DFT results

We ran BEEF-vdW, on RPBE's structures on the (0001) surface of AlZr2N MAX phase (slab: large) and found that its E_ads(O) from BEEF-vdW is -3.47 eV.
We ran BEEF-vdW, on RPBE's structures on the (0001) surface of FeMn4Ge3 (P-31m) and found that its E_ads(O) from BEEF-vdW is -0.53 eV.
When the (100) surface of Cd5Rb2As4 (Cmcm) (slab: large) is calculated with BEEF-vdW, on RPBE's structures (remark: relaxed again to a volume 9% larger than its try's), the E_ads(O) from BEEF-vdW is 0.64 eV.
We ran BEEF-vdW, on RPBE's structures on the (001) surface of Fe4Ni (Fmmm) and found that its E_ads(O) from BEEF-vdW is -0.88 eV.
We ran BEEF-vdW, on RPBE's structures on the (10-1) surface of ScTi5N6 (C2/m) and found that its E_ads(O) from BEEF-vdW is -0.52 eV.
We ran BEEF-vdW, on RPBE's structures on the (041) surface of Ni5Mn2Ge (Pbam) and found that its E_ads(O) from BEEF-vdW is 1.22 eV.
When the (101) surface of β1-ZnPd is calculated with BEEF-vdW, on RPBE's structures, the E_ads(O) from BEEF-vdW is 0.85 eV, the adsorption energy ΔE_ads of OOH calculated with the BEEF-vdW functional is 3.31 eV and the difference in adsorption energies (O minus OOH) at the BEEF-vdW level is -2.46 eV.
We ran BEEF-vdW, on RPBE's structures on the (111) surface of Fe3Ge (Pm-3m) and found that its E_ads(O) from BEEF-vdW is -0.37 eV.
When the (104) surface of Fe5Ni3 (P4/mmm) (slab: large) is calculated with BEEF-vdW, on RPBE's structures, the E_ads(O) from BEEF-vdW is -0.89 eV.
When the (0001) surface of Fe4CoGa2 (R-3m) is calculated with BEEF-vdW, on RPBE's structures, the E_ads(O) from BEEF-vdW is 0.07 eV.
We ran BEEF-vdW, on RPBE's structures on the (100) surface of FeHf5Sb2 (I4/mcm) and found that its E_ads(O) from BEEF-vdW is -3.15 eV.
When the (111) surface of WTi (Cmmm) is calculated with BEEF-vdW, on RPBE's structures, the E_ads(O) from BEEF-vdW is -2.49 eV, the E_ads(N) from BEEF-vdW is -2.58 eV and the difference in adsorption energies ΔE_ads(N) − ΔE_ads(O) at the BEEF-vdW level is -0.08 eV.